Simulation summary

crystal; symmetry; system; method; remark; result; observed
Co5Pt3Ni6; P3m1; Al substituting for Ni (site 5 of 6), 16.7% Al; HSE06; doubtful: the cells may be in different spin or electronic states, so their differences needn't come from the stated change; "D(E) averaged from about 0.4 eV below to about 0.4 eV above E_F 0.388 states/eV per atom; spin polarisation in the vicinity of the Fermi level -34.89 %; total spin moment m_s of the cell 14.94 Bohr magnetons; maximum site-projected spin moment 2.244 Bohr magnetons"; -
Ba2Cu3O5; No. 71; -; MACE-MPA-0 (machine-learned potential); -; minimum optical phonon frequency ω_min at the Γ point (imaginary modes negative) 59.63 1/cm; -
ordered Ge0.75Si0.25; No. 122; (110) facet, slab thickness 4.0 Å, H-passivated; HISS; -; theoretical E_g 3.1 eV; -
HfNb2TiO8; No. 6; neutral Nb vacancy (VNb) (site 1 of 2), 24-atom simulation cell; SOGGA; -; D(E) averaged from about 0.4 eV below to about 0.4 eV above E_F 0.677 states/eV per atom; -
In2S3; No. 55; freestanding sheet, 2-layer slab; rev-vdW-DF2; -; E_vac − E_CBM 4.9 eV; -
Hf3VCN3; No. 38; neutral vanadium-on-Hf antisite (next to 1 C and 5 N), 32-atom simulation cell, with respect to the elemental phases; PET-OMat-S (machine-learned potential); -; E_form 1.7 eV; -
PbGeTeO6; P312; (11-20) surface, 10.2 Å film; HISS+SOC; -; E_vac − E_CBM 4.0 eV; -
Mn3Co3Si2; No. 160; (11-20) facet, 7.9-Å-thick slab; HSE03; -; electron work function 4.3 eV; -
CrIr3; Pm-3m; As substituting for Cr, 1 in 8; HSEsol; -; "D(E) averaged from about 0.4 eV below to about 0.4 eV above E_F 0.500 states/eV per atom; spin polarisation in the vicinity of the Fermi level 38.19 %; total spin moment m_s of the cell 9.838 Bohr magnetons; maximum site-projected spin moment 2.907 Bohr magnetons"; -
La4InGa2; No. 166; (10-11) facet, 13.4-Å-thick slab; HSE06; -; theoretical E_g 0.0 eV; -
Ag5Cu3; R3m; (11-20) surface, 4.2 Å film; EV93; -; electron work function 3.6 eV; -
Al2O3; No. 15; (010) facet, 8.6-Å-thick slab; LDA; -; ionization potential 7.2 eV; -
CrAs2; No. 36; -; r2SCAN; -; volume 15 A^3/atom; -
Ba2AgSbO6; No. 87; (100) facet, 11.2-Å-thick slab; HSE03; -; E_vac − E_CBM 5.0 eV; -
ScFe4P2; P42/mnm; Ru substituting for Fe, 1 in 16; PBEsol; -; "D(E) averaged from about 0.4 eV below to about 0.4 eV above E_F 0.958 states/eV per atom; spin polarisation in the vicinity of the Fermi level -5.68 %; total spin moment m_s of the cell 10.14 Bohr magnetons; maximum site-projected spin moment 0.865 Bohr magnetons"; -
NpAs2; No. 129; -; TM; -; "D(E) averaged from about 0.4 eV below to about 0.4 eV above E_F 1.200 states/eV per atom; spin polarisation in the vicinity of the Fermi level 67.18 %; maximum site-projected spin moment 3.020 Bohr magnetons"; ordered moment 1.45 μB (single crystal, for Np, ferromagnetic phase below 18 K, moments along c, neutron diffraction)
VNiGe; P21/m; (110) surface, 11.3 Å film; r2SCAN+rVV10; -; electron work function 4.2 eV; -
InNbO4; P2/c; Ni substituting for In, 1 in 4; HSE06; doubtful; substitution energy E_sub 2.7 eV; -
BaLaCuS2Se; Cmcm; P substituting for Se, 1 in 6; PET-OMat-S (machine-learned potential); -; substitution energy E_sub 1.6 eV; -
TiNb2WAl12; No. 35; neutral Nb vacancy (VNb) (site 2 of 2), 48-atom simulation cell, with respect to the elemental phases; r2SCAN+rVV10; -; E_form 2.8 eV; -
Mg2CdZnO4; No. 8; (010) facet, 8.3-Å-thick slab; HISS; -; E_vac − E_CBM 3.1 eV; -
Li2BaSrSb2; No. 164; (11-20) facet, 4.8-Å-thick slab; HISS; doubtful: it includes the strain energy of another functional's geometry; γ_surf 0.6 J/m²; -
Ca2Al2Se5; No. 164; substitutional Ge on the Al site (GeAl), 1 in every 8 substituted; rev-vdW-DF2; doubtful: the moment doesn't fit the electron count, so bands are partly filled on this k-mesh; theoretical gap between the highest occupied and lowest unoccupied levels 0.000 eV; -
In2Ga5AlP8; No. 156; -; r2SCAN; -; "lattice constant a 3.922 Å; unit-cell parameter c 25.97 Å"; -
Cd5SSe2Te2; No. 8; substitutional P on the Se site (PSe) (site 1 of 2), 1 in every 6 substituted; PBEsol; -; "theoretical widest gap in the density of states around E_F 0.433 eV; theoretical gap between the highest occupied and lowest unoccupied levels 0.000 eV"; -
Pt2NiAgAl6; P3m1; -; PET-OMat-S (machine-learned potential); -; "G_Hill 65.03 GPa; E_VRH 166.7 GPa; elastic tensor component C11 207.5 GPa; elastic tensor component C12 90.61 GPa; elastic tensor component C13 76.00 GPa; elastic tensor component C33 245.0 GPa"; -
CsHgTlCl6; P312; (11-20) surface, 13.7 Å film; GAM; -; ionization potential 7.4 eV; -
In5GaP4As2; P3m1; neutral As interstitial, 36-atom cell; PBEsol; doubtful; "total spin moment m_s of the cell 0.333 Bohr magnetons; maximum site-projected spin moment 0.046 Bohr magnetons"; -
SrCu4Sn2; I4/mcm; (101) surface, 11.2 Å film; PBEsol; -; D(E) averaged from about 0.2 eV below to about 0.2 eV above E_F 0.383 states/eV per atom; -
Rb2SrSe2O8; R-3m; -; r2SCAN; -; electron band mass 0.52 m0; -
Mo2CrIr5; No. 38; neutral Mo-on-Ir antisite (MoIr) (site 2 of 3), 32-atom simulation cell, with respect to the elemental phases; PBEsol; -; E_form 0.8 eV; -
GdOs2; No. 194; (10-10) facet, 13.7-Å-thick slab; PBEsol; -; "mean nearest-neighbour distance 2.686 Å; slab thickness d between the centres of the outermost atoms 12.45 Å; shortest nearest-neighbor distance 2.435 Å"; -